Simulation summary

Formula, Space group, Theory, Isotropic shear modulus μ (Hill approximation) [GPa], E_VRH [GPa], C11 [GPa], C12 [GPa], C13 [GPa], C33 [GPa]
In3GaB2P6, P3m1, DFT-PBEsol, 38.82, 100.5, 120.5, 54.11, 47.23, 209.2